| formula | system | functional | remark | average polar shift of Zn in the a direction [angstrom] | b component of the average Zn polar displacement [angstrom] | mean polar displacement Δ_Zn along c [angstrom] | ionic polarization calculated from formal charges [μC/cm²] |
|---|---|---|---|---|---|---|---|
| Be-doped rock-salt ZnO (1 Be replacing Zn in 16 formula units) | R3m, cell relaxed at zero pressure, pseudocubic frame with a ≤ b ≤ c | r2SCAN+rVV10 | not checked against measurements; includes local shifts around the defects | 0.035 | 0.035 | 0.035 | 17.2 |